formula	space group	case	functional	remark	result
bixbyite indium sesquioxide	-	defect pair of a Ga-on-In substitution and an In vacancy defect, 6-fold O-coordinated In site (mean distance 2.19 Å) and 6-fold O-coordinated In site (mean distance 2.19 Å), total magnetic moment 1 μB for q = 0 and 0 μB for q = -1	HSE06 hybrid DFT	a lower electronic state was found; the host also self-traps holes; such energies were too low in their lab check	photon energy of vertical emission on hole capture at charge -1, if radiative 0.81 eV
monoclinic hafnium dioxide	-	defect pair of a C-on-O substitution and a Sn-on-Hf substitution, O site type: 3 × Hf at mean 2.08 Å, spin polarization 0 μB at q = +2 and 1 μB at q = +1, metastable minimum used for q = +2	HSE06 hybrid DFT	a lower electronic state was found; one charge is never the lowest (negative U); such energies were too low in their lab check	vertical photoluminescence energy for electron capture at charge +2 2.06 eV; vertical photoionization energy for electron emission from charge state +1 4.68 eV
zinc blende gallium monophosphide	-	Ga interstitial, M<sub>tot</sub> = 1 μ_B at q = +2, M<sub>tot</sub> = 0 μ_B at q = +1, metastable state at q = +1	HSE06 hybrid DFT	such energies were too low in their lab check	vertical photoluminescence energy for electron capture at charge +2 1.51 eV; vertical photoionization energy for electron emission from charge state +1 1.75 eV; photon energy of vertical emission on hole capture at charge +1, if radiative 0.51 eV; E<sub>opt</sub> (vertical), hole photoionization to the valence band from charge +2 0.74 eV
m-zirconium oxide	-	Pb-on-Zr substitution, N↑ − N↓ equivalent to 0 μB at q = 0 and 1 μB at q = -1	HSE06 hybrid DFT	one charge is never the lowest (negative U); the host also self-traps holes; such energies were too low in their lab check	photon energy of vertical emission on hole capture at charge -1, if radiative 2.10 eV; E<sub>opt</sub> (vertical), hole photoionization to the valence band from charge 0 4.37 eV
C-type scandium(III) oxide	-	Sc vacancy defect, 6-coordinate Sc site, mean Sc–O bond length 2.12 Å, spin-only moments 0 μB (charge +1) and 1 μB (charge 0)	DD-r2SCAN	the spin is unsure; may be a broken-symmetry spin state; such values missed their lab check	vertical photoluminescence energy for electron capture at charge +1 3.85 eV; vertical photoionization energy for electron emission from charge state 0 6.37 eV; photon energy of vertical emission on hole capture at charge 0, if radiative 0.34 eV; E<sub>opt</sub> (vertical), hole photoionization to the valence band from charge +1 2.86 eV
monoclinic gallia	-	defect pair of a S-on-O substitution and an O vacancy defect, 3-fold Ga-coordinated O site (mean distance 1.91 Å) and 4-fold Ga-coordinated O site (mean distance 2.01 Å), total magnetic moment 1 μB for q = +3 and 0 μB for q = +2	HISS	one charge is never the lowest (negative U); the same atoms are lower as another defect; the pair isn't bound at some charges; such values missed their lab check	vertical photoluminescence energy for electron capture at charge +3 2.96 eV
rutile titanium(IV) oxide	P4<sub>2</sub>/mnm	Ir-on-Ti substitution, N↑ − N↓ equivalent to 3 μB at q = +2 and 2 μB at q = +1	HSE06 hybrid DFT	depends on the cell's size; the host also self-traps holes; such energies were too low in their lab check	photon energy of vertical emission on hole capture at charge +1, if radiative 0.20 eV; E<sub>opt</sub> (vertical), hole photoionization to the valence band from charge +2 1.88 eV
indium gallium zinc oxide	P2/m	defect pair of a Mg-on-Zn substitution and a N-on-O substitution, cation-ordered structure, O site coordinated by 2 Ga + 2 Zn, average distance 2.03 Å, total magnetic moment 1 μB for q = +2 and 0 μB for q = +1, metastable configuration for q = +2	HISS	one charge is never the lowest (negative U); the pair isn't bound at some charges; such values missed their lab check	vertical photoluminescence energy for electron capture at charge +2 0.70 eV; vertical photoionization energy for electron emission from charge state +1 3.95 eV; photon energy of vertical emission on hole capture at charge +1, if radiative 0.09 eV; E<sub>opt</sub> (vertical), hole photoionization to the valence band from charge +2 3.34 eV
wurtzite GaN	P63mc	Be on Ga's site next to Ca on Ga's site, net spin 1 μB at charge -1 and 0 μB at charge -2	r2SCAN meta-GGA	the pair isn't bound at some charges; such energies were too low in their lab check	vertical photoluminescence energy for electron capture at charge -1 0.83 eV; vertical photoionization energy for electron emission from charge state -2 1.86 eV; photon energy of vertical emission on hole capture at charge -2, if radiative 0.51 eV; E<sub>opt</sub> (vertical), hole photoionization to the valence band from charge -1 1.54 eV
α-quartz silicon(IV) oxide	P3<sub>2</sub>21	defect pair of a Mg-on-Si substitution and an O vacancy defect, M<sub>tot</sub> = 1 μ_B at q = -1, M<sub>tot</sub> = 0 μ_B at q = -2, metastable state at q = -2	HISS	such values missed their lab check	vertical photoluminescence energy for electron capture at charge -1 0.83 eV; vertical photoionization energy for electron emission from charge state -2 4.61 eV; photon energy of vertical emission on hole capture at charge -2, if radiative 4.37 eV; E<sub>opt</sub> (vertical), hole photoionization to the valence band from charge -1 8.15 eV
zinc-blende CdTe	F-43m	Os on Cd's site, net spin 1 μB at charge +1 and 2 μB at charge 0	DD-r2SCAN	the spin is unsure; such values missed their lab check	vertical photoluminescence energy for electron capture at charge +1 0.56 eV; vertical photoionization energy for electron emission from charge state 0 1.08 eV; photon energy of vertical emission on hole capture at charge 0, if radiative 0.72 eV; E<sub>opt</sub> (vertical), hole photoionization to the valence band from charge +1 1.24 eV
β-trisilicon tetranitride	-	defect pair of an O-on-N substitution and a N vacancy defect, 3-fold Si-coordinated N site (mean distance 1.73 Å) and 3-fold Si-coordinated N site (mean distance 1.74 Å), total magnetic moment 0 μB for q = +2 and 1 μB for q = +1, metastable configuration for q = +1	HISS	one charge is never the lowest (negative U); the pair isn't bound at some charges; such values missed their lab check	vertical photoluminescence energy for electron capture at charge +2 1.98 eV; vertical photoionization energy for electron emission from charge state +1 3.97 eV; photon energy of vertical emission on hole capture at charge +1, if radiative 2.65 eV; E<sub>opt</sub> (vertical), hole photoionization to the valence band from charge +2 4.64 eV
ordered Hf<sub>0.5</sub>Zr<sub>0.5</sub>O<sub>2</sub>	Pc	Ti-on-Hf substitution, N↑ − N↓ equivalent to 0 μB at q = 0 and 1 μB at q = -1	HISS	such values missed their lab check	vertical photoluminescence energy for electron capture at charge 0 1.35 eV; vertical photoionization energy for electron emission from charge state -1 3.80 eV
α-quartz germanium oxide	-	Mg-on-Ge substitution, N↑ − N↓ equivalent to 1 μB at q = -1 and 0 μB at q = -2	DD-r2SCAN	such values missed their lab check	vertical photoluminescence energy for electron capture at charge -1 2.10 eV; vertical photoionization energy for electron emission from charge state -2 4.93 eV; photon energy of vertical emission on hole capture at charge -2, if radiative 2.89 eV; E<sub>opt</sub> (vertical), hole photoionization to the valence band from charge -1 5.72 eV
zinc blende boron nitride	-	Cr-on-B substitution, N↑ − N↓ equivalent to 2 μB at q = +1 and 3 μB at q = 0	HSE06 hybrid DFT	such energies were too low in their lab check	vertical photoluminescence energy for electron capture at charge +1 2.36 eV; vertical photoionization energy for electron emission from charge state 0 3.65 eV; photon energy of vertical emission on hole capture at charge 0, if radiative 2.14 eV; E<sub>opt</sub> (vertical), hole photoionization to the valence band from charge +1 3.43 eV
A-type lanthanum(III) oxide	-	C-on-La substitution, N↑ − N↓ equivalent to 1 μB at q = -4 and 0 μB at q = -5	DD-r2SCAN	the same atoms are lower as another defect; an unsure charge correction; the host also self-traps holes; such values missed their lab check	photon energy of vertical emission on hole capture at charge -5, if radiative 3.87 eV; E<sub>opt</sub> (vertical), hole photoionization to the valence band from charge -4 5.93 eV
cubic yttrium(III) oxide	-	Al-on-Y substitution, 6-coordinate Y site, mean Y–O bond length 2.28 Å, spin-only moments 1 μB (charge +1) and 0 μB (charge 0)	r2SCAN meta-GGA	such energies were too low in their lab check	vertical photoluminescence energy for electron capture at charge +1 3.45 eV
zinc blende gallium monoarsenide	-	Ir-on-Ga substitution, N↑ − N↓ equivalent to 0 μB at q = +2 and 1 μB at q = +1	DD-r2SCAN	such values missed their lab check	vertical photoluminescence energy for electron capture at charge +2 1.07 eV; E<sub>opt</sub> (vertical), hole photoionization to the valence band from charge +2 0.28 eV
C	Fd-3m	Na on C's site, net spin 0 μB at charge +1 and 1 μB at charge 0, in a metastable form at charge 0	HSE06 hybrid DFT	the spin is unsure; may be a broken-symmetry spin state; such energies were too low in their lab check	vertical photoluminescence energy for electron capture at charge +1 3.49 eV; vertical photoionization energy for electron emission from charge state 0 3.78 eV; photon energy of vertical emission on hole capture at charge 0, if radiative 1.52 eV; E<sub>opt</sub> (vertical), hole photoionization to the valence band from charge +1 1.81 eV
tetragonal strontium titanium oxide	-	Ag-on-Ti substitution, N↑ − N↓ equivalent to 2 μB at q = -1 and 1 μB at q = -2	HISS	depends on the cell's size; may include a distortion of the host itself; such values missed their lab check	vertical photoluminescence energy for electron capture at charge -1 1.07 eV; vertical photoionization energy for electron emission from charge state -2 3.34 eV; photon energy of vertical emission on hole capture at charge -2, if radiative 0.72 eV; E<sub>opt</sub> (vertical), hole photoionization to the valence band from charge -1 2.99 eV
4H-carborundum	-	defect pair of a vanadium-on-Si substitution and a C vacancy defect, on the hexagonal C and hexagonal Si sites, net moment 2 μB at charge +1 and 1 μB at charge 0	HSE06 hybrid DFT	the spin is unsure; such energies were too low in their lab check	vertical photoluminescence energy for electron capture at charge +1 1.15 eV; vertical photoionization energy for electron emission from charge state 0 2.18 eV; photon energy of vertical emission on hole capture at charge 0, if radiative 0.96 eV; E<sub>opt</sub> (vertical), hole photoionization to the valence band from charge +1 1.99 eV
zinc blende Si<sub>0.5</sub>Ge<sub>0.5</sub>	-	defect pair of a Ga-on-Si substitution and a H interstitial defect, ordered compound, not a random alloy, M<sub>tot</sub>(q = -1) = 1 μB, M<sub>tot</sub>(q = -2) = 0 μB, q = -1 in a local, not global, energy minimum	HISS	one charge is never the lowest (negative U); the pair isn't bound at some charges; such values missed their lab check	vertical photoluminescence energy for electron capture at charge -1 0.44 eV; vertical photoionization energy for electron emission from charge state -2 0.84 eV; photon energy of vertical emission on hole capture at charge -2, if radiative 0.51 eV; E<sub>opt</sub> (vertical), hole photoionization to the valence band from charge -1 0.91 eV
diamond cubic elemental silicon	Fd-3m	defect pair of substitutional Bi and substitutional S, N↑ − N↓ equivalent to 0 μB at q = +1 and 1 μB at q = 0	HISS	it has rearranged away from the named sites; such values missed their lab check	vertical photoluminescence energy for electron capture at charge +1 0.05 eV; vertical photoionization energy for electron emission from charge state 0 0.12 eV; photon energy of vertical emission on hole capture at charge 0, if radiative 1.30 eV; E<sub>opt</sub> (vertical), hole photoionization to the valence band from charge +1 1.36 eV
sapphire (aluminium oxide)	-	Sc-on-Al substitution, N↑ − N↓ equivalent to 0 μB at q = 0 and 1 μB at q = -1	DD-r2SCAN	such values missed their lab check	vertical photoluminescence energy for electron capture at charge 0 0.28 eV; vertical photoionization energy for electron emission from charge state -1 2.74 eV; photon energy of vertical emission on hole capture at charge -1, if radiative 7.41 eV; E<sub>opt</sub> (vertical), hole photoionization to the valence band from charge 0 9.87 eV
rhombohedral lanthanum aluminum oxide	-	Al vacancy defect, M<sub>tot</sub> = 2 μ_B at q = +1, M<sub>tot</sub> = 1 μ_B at q = 0, metastable state at q = 0	HSE06 hybrid DFT	the same atoms are lower as another defect; such energies were too low in their lab check	vertical photoluminescence energy for electron capture at charge +1 3.16 eV; E<sub>opt</sub> (vertical), hole photoionization to the valence band from charge +1 2.30 eV
diamond-cubic germanium	Fd-3m	defect pair of a Ge vacancy and an O interstitial defect, N↑ − N↓ equivalent to 1 μB at q = -1 and 0 μB at q = -2	HISS	such values missed their lab check	vertical photoluminescence energy for electron capture at charge -1 0.14 eV; vertical photoionization energy for electron emission from charge state -2 0.43 eV; photon energy of vertical emission on hole capture at charge -2, if radiative 0.63 eV; E<sub>opt</sub> (vertical), hole photoionization to the valence band from charge -1 0.92 eV
magnesium monoxide	Fm-3m	C-on-O substitution, N↑ − N↓ equivalent to 1 μB at q = +5 and 0 μB at q = +4	r2SCAN meta-GGA	it has rearranged away from the named sites; one charge is never the lowest (negative U); an unsure charge correction; one charge would lose its carrier to a band; such energies were too low in their lab check	vertical photoluminescence energy for electron capture at charge +5 4.83 eV; E<sub>opt</sub> (vertical), hole photoionization to the valence band from charge +5 0.87 eV